Fe2Pd7 intermetallic (#69), neutral Pd vacancy (V_{Pd}) (next to 4 Fe and 8 Pd), 27-atom supercell by PBEsol+DMFT -> maximum long-time d-shell magnetic moment in the paramagnetic phase 2.991 μ_B, maximum equal-time d-shell moment 3.100 μ_B